{"compound": "the reaction SiO* → O* + Si* on Mo(110)", "method": "rev-vdW-DF2", "remark": "not checked against measurements", "surface reaction energy ΔE, each adsorbate in its own cell [eV]": -0.95}
{"compound": "the reaction SiF2* → SiF* + F* on Si-terminated C54-TiSi2(111)", "method": "r2SCAN+rVV10//rev-vdW-DF2", "remark": "not checked against measurements", "surface reaction energy ΔE, each adsorbate in its own cell [eV]": 0.54}
{"compound": "amorphous-phase SiO2", "system": "reaction Si-O + HBr → Si-Br + H-O of one molecule with one Si-O bond, site selected as typical, Si–O distance 1.6 Å, first shell of 4 O for the attacked Si and 2 Si for the leaving O, Si–O–Si = 165°", "method": "r2SCAN on r2SCAN+rVV10 geometries", "remark": "the same calculation in r2SCAN+rVV10 missed its lab check on reaction energies; a learned potential made the glass; the attacked bond doesn't fully break", "reaction energy relative to the gas-phase molecule and the pristine glass (negative = exothermic) [eV]": 1.54}
{"compound": "ring opening of adsorbed cyclo[C(CHC)CCCHCHCH] to CCHCHCHC(C)CHC* on Ru(10-11)", "method": "RPBE//rev-vdW-DF2", "remark": "not checked against measurements", "surface reaction energy ΔE, each adsorbate in its own cell [eV]": -0.36}
{"compound": "the reaction Mo((CH3)3CN)2(HN(CH3)2)(N(CH3)2)N* → Mo((CH3)3CN)2(N(CH3)2)N* + HN(CH3)2* on Mo/N-terminated β-Mo2N(001)", "method": "RPBE//rev-vdW-DF2", "remark": "this method puts whole depositions too far uphill; the program warned about an electronic state", "surface reaction energy ΔE, each adsorbate in its own cell [eV]": -1.66}
{"compound": "amorphous HfO2 with 6.7 OH per nm²", "system": "reaction O-H* + HfCp(NMe2)3 → O-Hf(C5H5)(NMe2)2* + HNMe2 (HfCp(NMe2)3 = (cyclopentadienyl)tris(dimethylamido)hafnium) at a full inhibitor layer of butylamine (bound by BuNH2 + OH* → C4H10N* + H2O; 4.2 per nm²), 1.19 nm² cell", "method": "optB88-vdW//r2SCAN+rVV10", "remark": "not checked against measurements; a spectator ligand has slipped on or left its metal; a surface atom is drawn up, over an unknown barrier; one patch of a glass that a learned potential made", "reaction energy to the adsorbed products, relative to the separated reactants [eV]": 1.73}
{"compound": "amorphous Al2O3 with 7.2 OH per nm²", "system": "reaction O-H* + MoO2Cl2 → O-MoO2Cl* + HCl at a full inhibitor layer of hexamethyldisilazane (bound by SiMe3(NHSiMe3) + H* → SiC3H9* + SiC3H11N; 2.7 per nm²), 1.11 nm² cell", "method": "rev-vdW-DF2//r2SCAN+rVV10", "remark": "not checked against measurements; one patch of a glass that a learned potential made; the slab has a lower form", "reaction energy including product desorption, relative to the separated reactants [eV]": 0.39}
{"compound": "CH3C(CH)CH3* → CH3C(C)CH3* + H* on Ir(111)", "method": "RPBE//rev-vdW-DF2", "remark": "not checked against measurements", "surface reaction energy ΔE, each adsorbate in its own cell [eV]": -0.65}